Simulation summary

According to r²SCAN+rVV10, InAsS4 in No. 82 has a lattice vibrational free energy at 50 K of 39 meV/atom, a lattice vibrational free energy at 100 K of 35 meV/atom, a lattice vibrational free energy at 200 K of 17 meV/atom, a lattice vibrational free energy at 298 K of -11 meV/atom, a lattice vibrational free energy at 600 K of -138 meV/atom and a lattice vibrational free energy at 1000 K of -365 meV/atom.
At the r²SCAN + spin-orbit coupling level, Ag2ZnO4 in No. 88 (remark: The undoped crystal's own electrons and holes change the coefficient by 10 μV/K or more up to 10¹⁹ per cm³ at 900 K, and the second set's often at heavier doping and lower temperature too. Those values, of which some even have their sign reversed, hang on the gap, and on giving electrons and holes the same relaxation time. r2SCAN usually makes a gap too narrow. HSE06 gives these bands a gap of 2.18 eV) shows a 600 K thermoelectric power (TEP) without doping of -131 μV K⁻¹ and a 900 K thermoelectric power (TEP) without doping of -106 μV K⁻¹.
At the r²SCAN+rVV10 level, CaCl2·2H2O in No. 60 shows a lattice vibrational free energy at 50 K of 159 meV/atom, a lattice vibrational free energy at 100 K of 156 meV/atom, a lattice vibrational free energy at 200 K of 144 meV/atom, a lattice vibrational free energy at 298 K of 125 meV/atom, a lattice vibrational free energy at 600 K of 37 meV/atom and a lattice vibrational free energy at 1000 K of -126 meV/atom.
At the r²SCAN + spin-orbit coupling level, Ca2Mg2CuP3 in No. 194 (remark: The undoped crystal's own electrons and holes change the coefficient by 10 μV/K or more up to 10¹⁹ per cm³ at 900 K, and the second set's often at heavier doping and lower temperature too. Those values hang on the gap, and on giving electrons and holes the same relaxation time. r2SCAN usually makes a gap too narrow. HSE06 gives these bands a gap of 1.15 eV) shows a ni at 600 K of 6.3e+16 cm^-3 and a ni at 900 K of 1.3e+18 cm^-3.
At the r2SCAN level, La2Cu2O5 in No. 84 shows a lattice vibrational free energy at 50 K of 53 meV/atom, a lattice vibrational free energy at 100 K of 51 meV/atom, a lattice vibrational free energy at 200 K of 40 meV/atom, a lattice vibrational free energy at 298 K of 20 meV/atom, a lattice vibrational free energy at 600 K of -78 meV/atom and a lattice vibrational free energy at 1000 K of -267 meV/atom.
At the r²SCAN+rVV10 level, Sr2AuAs in Fm-3m shows a mean on-site interatomic force constant (IFC) for Sr of 63 N/m, a mean on-site interatomic force constant (IFC) for Au of 30 N/m and a mean on-site interatomic force constant (IFC) for As of 61 N/m.
According to HSE06 + spin-orbit coupling, conduction-band electrons in La2Bi4O9 in No. 5 has a maximum S²σ/τ at 300 K of 11 ×10¹⁰ W/(m K² s), a maximum S²σ/τ at 600 K of 23 ×10¹⁰ W/(m K² s) and a maximum S²σ/τ at 900 K of 33 ×10¹⁰ W/(m K² s).
According to r2SCAN, WPt2 in Immm has a phonon cutoff frequency of 198 cm^-1, a mean vibrational frequency of 134 cm^-1, an equivalent Debye temperature for the first phonon frequency moment of 256 K, a largest phonon DOS gap of 0 cm^-1, a phonon zero-point energy EZP of 24.9 meV/atom and a constant-volume specific heat (Cv, 298 K) of 0.126 J/g·K.